Relaxed structures from a DFT study of a free-standing (111) film of 8 cation layers cut from polar orthorhombic (Pca21) HfO2; polar axis c, with 4 × (O replaced by 2 F) on each face per 45 Å² cell

They can include metastable forms, forms that only their symmetry keeps from distorting, and reference structures, such as a clean host or a free molecule. Many lattices were held, and may come from another functional. Learned potentials proposed many of the starting structures, and made any amorphous part.

A film (16 F, 32 Hf and 56 O atoms), relaxed in r2SCAN+rVV10:
104
Lattice="7.1084 0 0 3.5377 6.319 0 0 0 41.6" pbc="T T F"
F 3.504 4.586 7.017
F 5.732 1.655 7.909
F 8.508 3.322 8.492
F 5.749 4.549 8.485
Hf 3.505 4.554 8.876
F 0.792 0.245 8.982
O 3.614 2.55 9.217
O 8.871 5.623 9.166
Hf 5.23 1.346 9.728
Hf 1.803 1.745 9.884
Hf 7.22 4.565 9.863
O 6.893 2.536 10.169
O 3.296 0.267 10.366
F 4.879 4.594 10.733
F 9.175 3.714 10.807
F 6.314 0.188 11.216
O 4.549 2.089 11.775
O 1.587 1.448 11.87
O 7.172 4.585 12.012
Hf 3.481 0.481 12.605
Hf 5.322 3.67 12.773
Hf 8.774 3.368 12.976
O 3.35 4.494 12.953
Hf 7.169 0.26 13.074
O 6.902 2.304 13.476
O 5.461 5.73 13.541
O 5.133 0.118 13.677
O 2.838 2.002 13.972
O 5.099 3.439 14.804
O 8.138 4.053 14.768
O 7.195 0.272 15.151
Hf 6.963 2.473 15.67
O 3.347 0.126 15.837
Hf 8.868 5.704 15.77
Hf 3.534 2.242 15.937
Hf 5.204 5.332 15.855
O 3.315 4.281 16.412
O 5.391 1.414 16.499
O 1.564 2.116 16.62
O 6.384 4.007 16.929
O 4.607 6.013 17.705
O 8.627 5.444 17.787
O 3.599 2.239 18.087
Hf 3.4 4.454 18.604
Hf 1.757 1.357 18.719
O 6.882 2.108 18.735
Hf 5.184 1.017 18.826
Hf 7.072 4.233 18.904
O 8.923 3.405 19.448
O 6.847 6.262 19.393
O 5.098 4.072 19.571
O 9.944 6 19.874
O 1.511 1.127 20.743
O 4.611 1.676 20.675
O 7.128 4.213 21.045
Hf 3.393 0.119 21.569
Hf 5.285 3.349 21.677
O 3.307 4.091 21.687
Hf 8.717 3.007 21.783
Hf 3.488 6.216 21.859
O 6.835 1.928 22.359
O 5.343 5.395 22.395
O 8.627 6.044 22.529
O 2.838 1.668 22.829
O 8.152 3.658 23.642
O 5.042 3.136 23.707
O 3.551 6.176 24.005
Hf 6.919 2.112 24.516
Hf 8.817 5.334 24.671
O 6.833 6.066 24.658
Hf 3.5 1.885 24.796
Hf 5.132 4.991 24.765
O 5.337 1.071 25.297
O 3.236 3.891 25.34
O 1.512 1.655 25.467
O 6.381 3.647 25.809
O 4.53 5.617 26.624
O 8.604 5.19 26.715
O 3.574 1.822 26.938
Hf 1.695 1.034 27.517
Hf 3.334 4.072 27.511
O 6.809 1.678 27.645
Hf 5.093 0.67 27.802
Hf 7.008 3.838 27.812
O 1.724 3.026 28.094
O 6.687 5.888 28.227
O 5.002 3.518 28.487
O 9.87 5.546 28.923
F 1.477 0.753 29.586
O 4.422 1.223 29.649
O 7.053 3.958 29.899
Hf 6.696 5.94 30.333
Hf 5.4 2.885 30.553
F 3.086 3.436 30.727
Hf 10.34 5.837 30.882
O 6.622 1.405 31.104
O 5.068 5.002 31.065
F 8.344 5.633 31.473
F 2.662 1.016 31.93
F 4.696 2.667 32.48
F 7.863 3.247 32.723
Hf 2.622 2.884 32.775
F 3.101 4.868 32.826
F 2.839 2.414 34.583

A film (16 F, 32 Hf and 56 O atoms), relaxed in r2SCAN+rVV10:
104
Lattice="7.1084 0 0 3.5377 6.319 0 0 0 41.3" pbc="T T F"
F 3.384 4.66 7.01
F 5.808 1.622 7.702
F 8.289 3.283 8.182
F 5.673 4.481 8.33
F 8.793 5.678 8.712
F 0.75 0.269 8.839
O 3.635 2.555 8.874
Hf 3.541 4.558 8.868
Hf 5.205 1.422 9.502
Hf 1.82 1.844 9.613
Hf 7.217 4.506 9.698
O 6.805 2.552 10.04
O 3.372 0.271 10.085
O 9.137 3.801 10.401
F 4.919 4.653 10.563
F 6.243 0.084 10.851
O 4.511 2.134 11.485
O 1.574 1.42 11.568
O 7.148 4.615 11.794
Hf 3.468 0.499 12.34
Hf 5.329 3.678 12.54
Hf 8.796 3.39 12.593
O 3.358 4.518 12.688
Hf 7.162 0.273 12.768
O 6.908 2.317 13.168
O 5.452 5.749 13.273
O 5.143 0.161 13.368
O 2.842 2.03 13.664
O 8.156 4.075 14.436
O 5.108 3.455 14.537
O 7.199 0.292 14.84
Hf 6.991 2.499 15.361
O 3.36 0.151 15.529
Hf 8.875 5.713 15.463
Hf 3.547 2.262 15.637
Hf 5.213 5.362 15.567
O 3.327 4.304 16.119
O 5.409 1.437 16.194
O 1.579 2.132 16.321
O 6.416 4.037 16.623
O 4.62 6.039 17.409
O 8.641 5.47 17.485
O 3.613 2.261 17.785
Hf 3.411 4.478 18.307
Hf 1.772 1.383 18.423
O 6.898 2.134 18.436
Hf 5.2 1.041 18.52
Hf 7.087 4.257 18.602
O 8.938 3.429 19.148
O 6.861 6.286 19.093
O 5.113 4.096 19.267
O 9.957 6.025 19.574
O 1.525 1.152 20.445
O 4.626 1.7 20.373
O 7.142 4.236 20.746
Hf 3.408 0.143 21.269
Hf 5.299 3.373 21.376
O 3.321 4.115 21.385
Hf 8.73 3.032 21.486
Hf 3.501 6.24 21.559
O 6.849 1.951 22.061
O 5.357 5.42 22.094
O 8.641 6.066 22.23
O 2.853 1.692 22.53
O 8.167 3.68 23.344
O 5.056 3.161 23.407
O 3.564 6.199 23.706
Hf 6.931 2.136 24.217
Hf 8.83 5.358 24.372
O 6.846 6.089 24.36
Hf 3.512 1.908 24.498
Hf 5.145 5.015 24.467
O 5.35 1.095 24.997
O 3.249 3.914 25.041
O 1.524 1.677 25.169
O 6.394 3.67 25.511
O 4.543 5.639 26.327
O 8.618 5.214 26.417
O 3.587 1.845 26.64
Hf 1.708 1.057 27.219
Hf 3.346 4.095 27.214
O 6.821 1.7 27.347
Hf 5.106 0.692 27.506
Hf 7.02 3.861 27.515
O 1.736 3.049 27.795
O 6.7 5.91 27.93
O 5.014 3.539 28.19
O 9.882 5.568 28.627
F 1.492 0.779 29.288
O 4.435 1.245 29.353
O 7.065 3.981 29.602
Hf 6.707 5.963 30.037
Hf 5.412 2.908 30.257
F 3.097 3.457 30.433
Hf 10.35 5.859 30.587
O 6.634 1.427 30.809
O 5.079 5.026 30.767
F 8.354 5.655 31.18
F 2.676 1.037 31.637
F 4.711 2.691 32.184
F 7.877 3.265 32.434
Hf 2.638 2.906 32.482
F 3.114 4.891 32.531
F 2.861 2.437 34.29

A film (16 F, 32 Hf and 56 O atoms), relaxed in r2SCAN+rVV10:
104
Lattice="7.1084 0 0 3.5377 6.319 0 0 0 40.5" pbc="T T F"
F 3.507 4.6 7.005
F 5.738 1.674 7.902
F 8.51 3.337 8.478
F 5.752 4.564 8.472
Hf 3.508 4.57 8.863
F 0.796 0.26 8.966
O 3.617 2.566 9.206
O 8.874 5.639 9.153
Hf 5.233 1.362 9.718
Hf 7.224 4.58 9.85
Hf 1.806 1.761 9.87
O 6.897 2.551 10.159
O 3.299 0.282 10.354
F 4.882 4.61 10.721
F 9.178 3.73 10.793
F 6.318 0.202 11.203
O 4.553 2.104 11.762
O 1.591 1.463 11.857
O 7.176 4.601 11.999
Hf 3.484 0.496 12.592
Hf 5.326 3.686 12.759
O 3.354 4.51 12.94
Hf 8.778 3.384 12.962
Hf 7.173 0.276 13.06
O 6.906 2.32 13.462
O 5.465 5.745 13.528
O 5.137 0.134 13.663
O 2.842 2.017 13.958
O 5.103 3.454 14.789
O 8.142 4.069 14.753
O 7.2 0.289 15.137
Hf 6.968 2.489 15.655
O 3.352 0.142 15.822
Hf 5.209 5.348 15.839
Hf 8.872 5.72 15.756
Hf 3.539 2.258 15.921
O 3.32 4.298 16.399
O 5.395 1.431 16.483
O 1.569 2.133 16.605
O 6.39 4.024 16.912
O 4.615 6.028 17.69
O 8.631 5.462 17.773
O 3.604 2.253 18.072
Hf 3.406 4.471 18.591
Hf 1.762 1.375 18.701
O 6.89 2.125 18.714
Hf 5.192 1.033 18.81
Hf 7.074 4.248 18.887
O 8.927 3.424 19.433
O 6.851 6.278 19.382
O 5.103 4.084 19.554
O 9.959 6.02 19.856
O 1.515 1.154 20.728
O 4.629 1.687 20.659
O 7.127 4.223 21.031
Hf 3.397 0.134 21.547
Hf 5.286 3.362 21.671
O 3.309 4.108 21.678
Hf 8.714 3.026 21.768
Hf 3.497 6.245 21.843
O 6.841 1.941 22.372
O 5.343 5.419 22.363
O 8.637 6.041 22.492
O 2.87 1.7 22.793
O 8.156 3.656 23.64
O 5.067 3.175 23.702
O 3.559 6.194 24.002
Hf 6.929 2.145 24.569
Hf 8.817 5.354 24.605
O 6.844 6.084 24.566
Hf 5.156 5.024 24.741
Hf 3.498 1.897 24.752
O 5.314 1.087 25.245
O 3.242 3.917 25.297
O 1.553 1.631 25.439
O 6.366 3.686 25.837
O 8.528 5.23 26.628
O 4.646 5.606 26.648
O 3.593 1.83 26.948
O 6.796 1.698 27.431
Hf 3.33 4.037 27.406
Hf 1.677 1.077 27.535
Hf 5.15 0.645 27.7
O 8.741 3.093 27.901
Hf 6.924 3.922 27.893
O 6.79 6.013 28.546
O 4.952 3.639 28.555
O 9.87 5.461 28.72
F 1.055 0.801 29.504
F 3.098 2.176 29.646
O 5.226 1.112 29.736
O 7.041 3.394 29.923
Hf 3.33 0.373 30.582
Hf 5.075 3.098 30.611
Hf 10.133 5.97 30.635
F 5.25 5.344 30.864
O 3.206 4.028 31.198
O 8.233 5.422 31.296
Hf 8.314 3.341 31.633
F 6.891 1.245 31.79
F 2.082 1.437 31.816
F 4.374 1.684 31.911
F 6.242 3.582 32.242
F 8.5 3.558 33.495

A film (16 F, 32 Hf and 56 O atoms), relaxed in r2SCAN+rVV10:
104
Lattice="7.1084 0 0 3.5377 6.319 0 0 0 41.3" pbc="T T F"
F 3.44 4.592 6.992
F 5.855 1.76 7.766
F 8.148 3.142 8.24
F 5.673 4.495 8.409
O 8.767 5.657 8.783
F 0.687 0.295 8.875
O 3.582 2.529 8.851
Hf 3.452 4.592 8.862
Hf 5.099 1.298 9.446
Hf 1.853 1.805 9.627
Hf 7.274 4.606 9.644
O 3.28 0.274 10.091
F 6.701 2.545 10.1
O 9.065 3.708 10.446
F 4.745 4.658 10.606
F 6.194 0.174 10.928
O 4.459 2.106 11.468
O 1.492 1.397 11.582
O 7.067 4.601 11.755
Hf 3.404 0.495 12.375
Hf 5.23 3.678 12.536
Hf 8.707 3.373 12.606
O 3.265 4.512 12.732
Hf 7.103 0.263 12.802
O 6.828 2.315 13.17
O 5.391 5.731 13.298
O 5.066 0.158 13.402
O 2.771 2.019 13.674
O 5.029 3.441 14.545
O 8.067 4.072 14.45
O 7.13 0.292 14.869
Hf 6.911 2.494 15.373
Hf 8.799 5.704 15.483
O 3.282 0.146 15.552
Hf 5.14 5.348 15.584
Hf 3.473 2.255 15.656
O 3.251 4.298 16.133
O 5.332 1.429 16.215
O 1.501 2.134 16.337
O 6.335 4.026 16.643
O 4.545 6.031 17.427
O 8.564 5.46 17.504
O 3.537 2.255 17.801
Hf 3.336 4.471 18.325
Hf 1.696 1.375 18.437
Hf 5.123 1.034 18.539
O 6.823 2.126 18.458
Hf 7.01 4.249 18.625
O 6.786 6.28 19.11
O 8.863 3.42 19.17
O 5.036 4.089 19.288
O 9.882 6.017 19.591
O 4.548 1.695 20.391
O 1.453 1.141 20.461
O 7.067 4.232 20.766
Hf 3.331 0.138 21.286
Hf 5.225 3.362 21.406
O 3.245 4.11 21.414
Hf 8.656 3.02 21.502
Hf 10.542 6.235 21.571
O 6.78 1.942 22.074
O 5.284 5.411 22.117
O 8.569 6.067 22.245
O 2.775 1.685 22.553
O 4.989 3.14 23.43
O 8.08 3.674 23.358
O 3.492 6.207 23.72
Hf 6.863 2.122 24.244
Hf 8.764 5.348 24.355
O 6.781 6.081 24.372
Hf 3.419 1.887 24.536
Hf 5.074 5.014 24.488
O 3.189 3.914 25.025
O 5.28 1.078 25.068
O 1.446 1.695 25.203
O 6.297 3.659 25.537
O 4.472 5.656 26.342
O 8.542 5.156 26.39
O 3.511 1.87 26.685
Hf 3.27 4.071 27.174
Hf 5.039 0.668 27.446
Hf 1.611 1.034 27.376
O 6.727 1.735 27.417
Hf 6.981 3.874 27.507
O 8.782 3.046 27.843
O 6.719 5.92 27.939
O 4.938 3.666 28.228
O 9.768 5.539 28.575
O 1.335 0.571 29.346
O 4.457 1.295 29.34
O 7.017 3.968 29.609
Hf 6.669 6.012 30.032
Hf 5.34 3.004 30.195
F 3.126 3.571 30.38
Hf 3.388 5.85 30.412
F 6.592 1.462 30.93
O 5.128 4.958 30.913
F 8.455 5.74 31.044
F 2.657 1.105 31.64
F 4.683 2.628 32.135
F 7.88 3.25 32.322
Hf 2.652 2.989 32.482
F 3.121 4.95 32.485
F 2.807 2.579 34.308

A film (16 F, 32 Hf and 56 O atoms), relaxed in r2SCAN+rVV10:
104
Lattice="7.1084 0 0 3.5377 6.319 0 0 0 40.1" pbc="T T F"
F 3.538 4.591 6.978
F 5.951 1.757 7.749
F 8.244 3.14 8.224
F 5.77 4.491 8.394
O 3.678 2.526 8.835
Hf 3.549 4.59 8.847
O 8.865 5.654 8.769
F 0.784 0.293 8.856
Hf 5.196 1.296 9.43
Hf 1.95 1.801 9.61
Hf 7.371 4.603 9.628
O 3.378 0.271 10.075
F 6.798 2.543 10.085
O 9.162 3.705 10.429
F 4.84 4.657 10.592
F 6.291 0.171 10.912
O 4.556 2.104 11.452
O 1.589 1.394 11.565
O 7.164 4.598 11.739
Hf 3.501 0.492 12.358
Hf 5.327 3.675 12.519
Hf 8.804 3.371 12.589
O 3.361 4.51 12.717
Hf 7.2 0.26 12.784
O 6.924 2.312 13.153
O 5.488 5.727 13.28
O 5.163 0.156 13.385
O 2.867 2.016 13.656
O 8.162 4.07 14.432
O 5.124 3.437 14.527
O 7.227 0.29 14.851
Hf 7.007 2.491 15.356
O 3.378 0.143 15.533
Hf 8.895 5.701 15.463
Hf 3.568 2.252 15.638
Hf 5.236 5.345 15.565
O 3.347 4.295 16.115
O 5.428 1.426 16.196
O 1.597 2.131 16.318
O 6.431 4.023 16.623
O 4.643 6.027 17.407
O 8.659 5.458 17.484
O 3.631 2.251 17.783
Hf 3.432 4.467 18.303
Hf 1.789 1.373 18.419
O 6.917 2.123 18.437
Hf 5.218 1.031 18.517
Hf 7.105 4.248 18.604
O 8.957 3.42 19.147
O 6.881 6.277 19.096
O 5.132 4.083 19.264
O 9.983 6.017 19.565
O 1.547 1.147 20.443
O 4.65 1.687 20.371
O 7.159 4.223 20.747
Hf 3.427 0.137 21.274
Hf 5.317 3.359 21.377
O 3.342 4.105 21.377
Hf 8.752 3.023 21.482
Hf 3.522 6.231 21.544
O 6.871 1.936 22.062
O 5.369 5.413 22.081
O 8.67 6.045 22.212
O 2.882 1.692 22.529
O 8.199 3.658 23.347
O 5.078 3.162 23.405
O 3.584 6.191 23.708
Hf 6.962 2.106 24.217
Hf 8.84 5.353 24.348
O 6.869 6.077 24.294
Hf 5.17 5.013 24.436
Hf 3.511 1.901 24.516
O 5.356 1.097 24.977
O 3.282 3.924 25.063
O 1.546 1.648 25.175
O 6.429 3.661 25.489
O 4.707 5.6 26.346
O 8.56 5.239 26.373
O 3.573 1.757 26.668
Hf 3.371 4.132 27.22
Hf 1.715 1.047 27.288
O 6.853 1.688 27.271
Hf 6.955 3.902 27.441
Hf 5.159 0.653 27.491
O 8.811 3.133 27.696
O 5.007 3.514 28.206
O 6.756 5.827 28.224
O 10.028 5.623 28.541
O 4.611 1.224 29.324
F 1.799 1.282 29.356
F 7.064 3.324 29.538
Hf 3.265 0.031 30.395
Hf 5.06 2.945 30.366
O 5.153 5.076 30.454
O 3.104 3.456 30.594
F 6.855 1.324 30.747
Hf 3.167 5.557 30.7
O 8.236 5.062 30.912
Hf 8.333 2.944 31.335
F 2.044 1.067 31.747
F 4.416 1.418 31.66
F 6.35 3.32 31.947
F 3.343 5.669 32.587
F 8.714 3.301 33.122
